First-principles data

## fragmentation of surface-bound CCHCHCCHC into surface-bound CCHCHC and CHC on the Si-terminated (021) plane of C49-type TiSi₂ (a shortest, b longest)
optB88-vdW//rev-vdW-DF2 results
remark: not checked against measurements
ΔE of reaction with adsorbates at infinite separation: 0.41 eV

## orthorhombic NiSi [Pnma, no. 62], Co incorporated on the Ni sublattice
LAK + defect scattering theory results
remark: not checked against measurements
isotropic average of the dilute-limit defect resistivity per at.%: 2.47 μΩ cm per at.%

## dissociative electron attachment to gas-phase Si(CF₃)F producing SiF⁻ and CF₃
B2GP-PLYP-D3(BJ)//ωB97X-D3(BJ) results
remark: not checked against measurements
Eth (thermochemical, 0 K): 2.15 eV

## surface reaction NO(ads) → N(ads) + O(ads) on Al/Co-terminated CoAl(110)
harmonic transition-state theory on rev-vdW-DF2 results
remark: this method missed its lab check on barriers
log10 of the rate constant of the forward reaction in s⁻¹ at 200 °C: 9.3
log10 of the rate constant of the forward reaction in s⁻¹ at 300 °C: 9.9
log10 of the rate constant of the forward reaction in s⁻¹ at 400 °C: 10.3
log10 of the reverse rate constant in s⁻¹ at 300 °C, per site at unit coverages: -8.9

## tin at the coincidence-lattice interface of copper (111) with the aluminum-terminated (0001) face of α-phase Al₂O₃, one solute atom per 0.72 nm², matched at 13:4 surface cells, rotated by 13.9°, Al2O3 strained by -4.2% and -4.2%
RPBE results
remark: not checked against measurements; an idealized interface, with no sites tried inside the Al2O3; the cell's two interfaces act on each other across the thin layer
solute binding energy at the most stable site relative to a substitutional site in bulk Cu, negative if bound: -0.67 eV

## the reaction MoO2(C2H4)I* → MoO2I* + C2H4* on Mo(110)
harmonic transition-state theory on optB88-vdW//rev-vdW-DF2 results
remark: the same calculation in rev-vdW-DF2 missed its lab check on barriers; a bond is so stretched that an adsorbate may be little more than its pieces
log10 of the reverse rate constant in s⁻¹ at 300 °C, per site at unit coverages: 3.3

## cubic Pt [Fm3̄m, no. 225], free-standing (110) slab, 3.05 nm thick,, 22 atomic layers
PBEsol + non-self-consistent spin-orbit coupling results
density of states at the Fermi level: 1.80 states/(eV atom)

## fluorinated (1̄11) surface of monoclinic HfO₂ with 18.3 F atoms per nm², ligand transfer F* + BBr3 → Br* + BFBr2, which hands Br to a top Hf atom (originally bonded to 5 F and 3 O), 1.31 nm² cell
ωB97M-V//r²SCAN+rVV10 results
remark: r2SCAN+rVV10 missed its lab check on barriers; a lower path may exist; a surface atom is also pulled from its site; the product has a lower form; the starting site has a lower form; the surface is metastable, as it has a lower form
overall activation energy with desorption included, taken as the largest climb from any state to a later one: 0.92 eV

## unsupported 6-cation-layer ZrO₂ (100) slab cleaved from the antipolar Pbca phase, indexed on a 10.1 × 5.3 × 5.1 Å cell, with 1 H2O taken up on each face per 27 Å² cell
one-shot HSE06 on r²SCAN+rVV10 orbitals and geometries results
remark: this method missed its lab check; sensitive to the arrangement of H; the k-mesh can miss a band edge
ionization energy from the bulk VBM averaged over both surfaces: 7.78 eV

## rhombohedral LiTaO₃ [R3c, no. 161], LiNbO3-type structure, in tension along [10-1-1], other stresses relaxed
r²SCAN results
transverse strain along [1̄21̄0] at 1% tensile strain: -0.2 %
transverse strain along [1̄21̄0] at 2.5% tensile strain: -0.5 %
transverse strain along [1̄21̄0] at 5% tensile strain: -1.0 %
transverse strain along [1̄21̄0] at 6.2% tensile strain: -1.2 %
transverse strain along [1̄21̄0] at 7.5% tensile strain: -1.4 %
transverse strain along [1̄21̄0] at 8.8% tensile strain: -1.6 %

## clean tungsten (110) surface, reaction Hf(NMe2)4 → Hf(NMe2)3* + NMe2* (Hf(NMe2)4 = tetrakis(dimethylamido)hafnium) at a full inhibitor layer of trimethoxy(phenyl)silane (bound by SiPh(OMe)3 → SiC9H13O3* + ½ H2; 1.3 per nm²), 1.48 nm² cell
r²SCAN+rVV10 results
Bader net atomic charge of the reacting Hf at the saddle point: 2.38 e
Bader net atomic charge of the reacting N at the saddle point: -1.19 e

## bond cleavage in CH₂NH₂* yielding CH₂NH* + H* on ε-TaN(101̄1) terminated by N atoms
harmonic transition-state theory on rev-vdW-DF2 results
remark: this method missed its lab check on barriers
log10 of the rate constant of the forward reaction in s⁻¹ at 200 °C: 4.8
log10 of the rate constant of the forward reaction in s⁻¹ at 300 °C: 6.2
log10 of the rate constant of the forward reaction in s⁻¹ at 400 °C: 7.2
log10 of the reverse rate constant in s⁻¹ at 300 °C, per site at unit coverages: -5.7

## Si, B–Si defect pair (B_Si–Siᵢ), charge 0, spin 1/2, about Cs symmetry, nucleus: B with 4 Si at 1.98 to 2.14 Å, part of the defect and with the most spin
r²SCAN on HSE06 geometries results
remark: this charge is never the stable one
¹¹B quadrupolar coupling constant CQ: -1.22 MHz
Voronoi spin population of the atom: 0.358 electrons

## aqueous protolytic equilibrium [GaCl(H₂O)₅]²⁺ ⇄ [GaCl(OH)(H₂O)₄]⁺ + H⁺
r²SCAN-D4/SMD//B3LYP-D4 with 12 explicit outer waters results
remark: the same calculation in ωB97M-V/SMD missed its lab check; the method's mean absolute error on like measurements is 2.6 log units
acid dissociation exponent at 25 °C: 0.0

## MnP-type RhSi(011) slab with one Ti-for-Si substitution 2.6 Å from its Si-terminated surface, axes b < a < c
r²SCAN+rVV10 on rescaled rev-vdW-DF2 geometries results
remark: the same calculation in rev-vdW-DF2 missed its lab check on pure metals
E_f(Ti_Si) with respect to solid Ti and Si: 0.31 eV
segregation energy E_seg with respect to the same type of site at a depth of 4.2 Å (negative if this site is favoured): -0.82 eV

## Wulff shape of α-PbO2-type (Pbcn) SnO2, bare, built from the faces (001), (100), (110)
r²SCAN+rVV10 results
remark: not checked against measurements
area share of the (110) faces: 67 %
area share of the (001) faces: 31 %
area share of the (100) faces: 2 %

## product complex of the gas-phase silylation Ir(Me-amd)(CO)2 + SiH4 → Ir(SiH3)(CO)2 + HMe-amd, singlet; HMe-amd: N,N'-dimethylacetamidine, Me-amd: N,N'-dimethylacetamidinate
ωB97X-D3(BJ) results
H-N internuclear distance for the bond formed in going from reactants to products: 1.02 angstrom
H-N Mayer bond order (bond formed by the reaction): 0.92

## dissociative attachment process e + GaFI₂ → F + GaI₂⁻ in the gas phase
B2GP-PLYP-D3(BJ)//ωB97X-D3(BJ) results
remark: not checked against measurements
Eth (thermochemical, 0 K): 1.95 eV

## reaction Ni(iPr-amd)2(g) + 2 SiH3CH3(g) → NiSi2(s) + 2 CH3CH(CH3)NC(CH3)NC(CH3)CH3(g) + 3 H2(g) + 2 CH4(g), iPr-amd: N,N'-diisopropylacetamidinate
rev-vdW-DF2 results
remark: this method missed its lab check, putting depositions too far uphill
ZPE-uncorrected reaction energy (electronic energies only): -1.13 eV
reaction free energy ΔG(T = 200 °C, pi = 1 bar for each gas): -4.00 eV
reaction free energy ΔG(T = 300 °C, pi = 1 bar for each gas): -4.53 eV
reaction free energy ΔG(T = 400 °C, pi = 1 bar for each gas): -5.06 eV

## gaseous SbMe2(NCO), name: (isocyanato)dimethylantimony
ωB97M-V//ωB97X-D3(BJ) results
remark: not checked against measurements
IE_v: 8.99 eV
first adiabatic ionization energy: 8.56 eV
AEA: 0.54 eV
anion vertical detachment energy: 2.10 eV

## the aqueous cleavage of the Si-Sn bond of Si(OH)3-SnH3 (a cluster model of SiGeSn) by HF, 3 further explicit waters, etchant at 1 mol/L, associative path
ωB97M-V/SMD//B3LYP-D4 results
remark: this method missed its lab check
Eel(product complex) − Eel(separated reactants): -145.7 kJ/mol

## InGaZnO₄ (amorphous, quench rate = 270 K/ps), O atom (neighbours Ga at 1.87 Å (which has 4 O), Ga at 1.94 Å (5 O), Zn at 1.99 Å (6 O), Ga at 2.17 Å (4 O); 2.43 Å from the defect) at interstitial H (charge -1; as H on metal; nearest metals Ga at 1.6 Å, Ga at 2.2 Å, In at 2.2 Å, Ga at 2.8 Å and Zn at 3.0 Å)
r²SCAN results
remark: not checked against measurements; a learned potential made the glass; usually not the lowest form at this charge; without the cell's charged background, about 0.2 eV higher per unit of positive charge; with the core hole its sign may differ
O 1s binding energy shift in the initial-state approximation, relative to the O mean in the pristine film: -0.08 eV
O 1s binding energy shift without final-state effects, relative to the same atom in the absence of the defect: -0.76 eV

## P42/nmc tetragonal ZrO₂, Fe on 6.25% of cation sites, compensating O vacancies on 1.56% of O sites, stress-free, one quasi-random Zr30Fe2O63 cell
LDA results
remark: not checked against measurements
calculated band gap (counting any defect levels): 1.0 eV

## N₂* dissociation into 2 N* on the Si-terminated (112) surface of tetragonal WSi₂
rev-vdW-DF2 results
remark: this method missed its lab check; the surface itself rearranges
Ea from the adsorbed reactant: 1.03 eV
apparent activation barrier, referenced to the gas-phase reactant: 0.90 eV

## orthorhombic Y₃WB₇ [Cmcm, no. 63], r2SCAN structure, axes a < c < b
LAK + Boltzmann transport with a constant relaxation time results
remark: the same calculation in r2SCAN missed its lab check on Hall coefficients for a constant mean free path
low-field ordinary Hall constant at 295 K for a field applied along the a direction (positive if hole-like): -44.9 ×10⁻¹⁰ m³/C
ordinary Hall effect (OHE) coefficient in a weak b-axis magnetic field at 295 K (negative for electrons): -79.7 ×10⁻¹⁰ m³/C
ordinary Hall resistivity per unit field ρH/B at 295 K for weak B along c (negative for electron-like conduction): -5.35 ×10⁻¹⁰ m³/C
orientationally averaged weak-field ordinary Hall coefficient at 295 K: -43.3 ×10⁻¹⁰ m³/C

## aluminum interstitial in amorphous CaMgSi₂O₆, charge +3, mean over cells
r²SCAN+rVV10 on r²SCAN geometries results
remark: not checked against measurements; a learned potential made the glass; a lower path may be missing
energy barrier to migrate 10 Å from the most stable site: 3.98 eV

## amorphous In-Ga-Zn oxide (In:Ga:Zn = 1:3:2), Ga atom (bonded to 4 O; 3.24 Å from the defect) at interstitial H (charge +1; as a hydroxyl; nearest metals Ga at 2.3 Å, Zn at 2.4 Å, Zn at 2.7 Å, Zn at 2.7 Å and Ga at 3.2 Å)
HSE06 on r²SCAN geometries results
remark: such values missed their lab check; a learned potential made the glass
gallium-71 quadrupolar coupling C_Q: 32.7 MHz

## the gas-phase dissociative ionization e⁻ + SiHI2 → SiHI + I⁺ + 2 e⁻
ωB97M-V//ωB97X-D3(BJ) results
remark: not checked against measurements
Eth (thermochemical, 0 K): 12.05 eV

## BH(a) → B(a) + H(a) on the Rh(111) surface predosed with fluorine to a coverage of 13.9 atoms/nm², 1.01 nm² cell
harmonic transition-state theory on optB88-vdW//rev-vdW-DF2 results
remark: the same calculation in rev-vdW-DF2 missed its lab check on clean surfaces' barriers; an adsorbed atom has sunk below the surface; only an estimate, as no saddle converged
log10 of the reverse rate constant in s⁻¹ at 300 °C, per site at unit coverages: 8.9

## bare (100) face of TiN, reaction C5H4N* + H2 → pyridine + H* at a full inhibitor layer of pyridine (bound by pyridine → C5H4N* + ½ H2; 4.5 per nm²), 1.78 nm² cell, gas at 10 Pa
transition-state theory on optB88-vdW//r²SCAN+rVV10 results
remark: r2SCAN+rVV10 missed its lab check on layers' densities and losses
log10 of the site-normalised net rate (s⁻¹) at 150 °C, parallel reactions not considered: -4.0
log10 of the site-normalised net rate (s⁻¹) at 250 °C, parallel reactions not considered: -2.7
log10 of the site-normalised net rate (s⁻¹) at 350 °C, parallel reactions not considered: -1.9
log10 of the site-normalised net rate (s⁻¹) at 450 °C, parallel reactions not considered: -1.2

## aqueous [Ni(C2H6O2)(H2O)4]²⁺, octahedral, triplet, ligand bound by 2 alcohol OH, protonated at coordinated alcohol O ×2; ligand, in any protonation state: ethylene glycol
ωB97M-V/SMD//B3LYP-D4 with no outer waters results
Wiberg bond order from Ni to the ligand's alcohol OH: 0.16
Ni–OH2 Wiberg bond index: 0.17

## gas-phase reaction WCl5(NHtBu) → WCl5 + NHtBu
a collision-limit estimate on ωB97M(2)//PBE0-D3(BJ) results
remark: not checked against measurements; spin-orbit coupling is treated only roughly
log10 k∞ (s⁻¹), upper bound, 200 °C: -4.9
log10 k∞ (s⁻¹), upper bound, 300 °C: -0.6
log10 k∞ (s⁻¹), upper bound, 400 °C: 2.4